crystal & space group & system & method & remark & work function [eV] \\
\hline
VMo2C2 & R-3m & (11-20) surface, 5.9 Å film & DFT-LDA & - & 4.50 \\
Hf3Si2 (1 0 0) & P4/mbm, #127 & t_film = 14.0 Å & r2SCAN meta-GGA & - & 3.86 \\
NiTi2 & - & (101) surface slab, parent-cubic {310} orientation, thickness of about 14 Å, with replacement of the outermost titanium by scandium & HSE06 hybrid DFT & - & 2.75 \\
SnGaCu2La (1 0 0) & P4/nmm, #129 & t_film = 6.6 Å & HSE06 hybrid DFT & doubtful: the cells may differ in a second way, such as a distortion that only some of them made, so their differences needn't come from the stated change & 3.82 \\